Calculated properties

## (010)-oriented orthorhombic AlInBSb<sub>3</sub> surface (Imm2), 4.2 Å film
DFT (PBEsol) results
electron affinity (EA): 4.0 eV

## KBiSeTe (R3m), (11-20) surface, 8.7 Å film
HISS+SOC results
electron affinity (EA): 3.2 eV